Calculated properties

[HSE06] Pu in Fddd, biaxially strained by +3.6% in the (010) plane: computed electronic band gap = 0.0 eV [measured: unstrained Pu (γ, orthorhombic, Fddd): band gap 0 eV (metallic, no gap)]
[TASK] TiIrSi in Pnma, 15 GPa: computed electronic band gap = 0.0 eV
[LAK] AgIn₂Br₇ in R3̄m: computed electronic band gap = 0.0 eV
[SCAN] Ti₂NbMn₃ in P4/mmm, -2.25% [001] uniaxial strain: computed electronic band gap = 0.0 eV
[HSE06] Y₂GaAl₄Si in Amm2, +1.5% biaxial strain parallel to (001), zero out-of-plane strain: computed electronic band gap = 0.0 eV
[r2SCAN0] Ba3MoS6 in C2/m (remark: doubtful): computed electronic band gap = 1.4 eV
[HSE06] hexagonal SrNiO3 in P63/mmc, +3% uniaxial strain along [1-100], other dimensions held: computed electronic band gap = 3.1 eV
[TASK] CuScSe₂ in P3m1: computed electronic band gap = 1.1 eV